{"formula": "2nd intermediate of water cleaving the Si–O bond of Si(OSiH3)(OH)2–OSiH3 (cluster model, SiO2) in aqueous solution", "case": "2 further explicit waters, in pure water, associative path; at this point: adduct", "xc": "ωB97M-V/SMD//B3LYP-D4", "Si-O Wiberg bond order (bond to the leaving group)": 0.52, "q_IAO(central Si) [e]": 1.86, "q_IAO(leaving O) [e]": -1.01}